Be5Se2Te3 (1110) surface (space group I-4m2), Be5Se2Te3-terminated, with Be5Se2Te3 beneath, from the bulk band edges by hybrid DFT (HSE06) → ionization energy 5.75 eV
AgCd2AlO4 (space group I-42m), Sm on Cd's site by r2SCAN with HSE06 band edges (remark: 4f levels left out) → (+1/0) charge transition level above the VBM 1.34 eV, (+1/0) charge transition level below the CBM 0.02 eV